DFT results

crystal; space group; method; result
Na4 S4 Ti1; No. 114; HSE; calculated least direct gap 3.38 eV
Mn1 O4 V1; No. 12; r²SCAN+U+rVV10; calculated band gap 1.29 eV